formula & space group & system & theory & remark & energy of formation [eV] \\
\hline
indium gallium nitride In2GaN3 & Imm2 & neutral H in an interstitial position, pure-element reservoirs, 30-atom supercell & DFT (LDA) & doubtful: it includes the strain energy of another functional's geometry & 0.58 \\
MgInAlO4 & R3m & neutral Mg vacancy, 28-atom cell, from the pure elements & MACE-MPA-0 (machine-learned potential) & - & 7.79 \\
CsCl-type RuSi & Pm-3m & neutral Si vacancy, 32-atom cell, Si-rich & r2SCAN+rVV10 & doubtful: it includes the strain energy of another functional's geometry & 1.05 \\
Ba3ZrTi2O9 & Amm2 & neutral Zr-on-Ti antisite, 30-atom cell, from the pure elements & DFT (LDA) & doubtful: it includes the strain energy of another functional's geometry & -0.91 \\
cobalt nickel silicide CoNi2Si6 & Immm & neutral Ni interstitial, pure-element reservoirs, 36-atom supercell & DFT-PBEsol & - & 0.60 \\
ordered W0.5Mo0.5S1.5Te0.5 & Imm2 & neutral W on the Mo site (site 2 of 2), pure-element reservoirs, 24-atom supercell & MACE-MPA-0+D3(BJ) (machine-learned potential) & - & 0.17 \\
Ag5CuSn2 intermetallic & Pmm2 & neutral Sn vacancy (site 1 of 2), pure-element reservoirs, 32-atom supercell & SevenNet-l3i5 (machine-learned potential) & - & 1.01 \\
GaAl2N3 & P2 & neutral H interstitial, 24-atom cell, from the pure elements & DFT-r2SCAN & - & 3.68 \\